SevenNet-l3i5 (machine-learned potential) run on SnSi4Ge11 (space group Pm) finished: Sn₅Ge₁₁–Si₅Ge₁₁ mixing energy (Pm endmembers as reference) = 17.02 meV atom⁻¹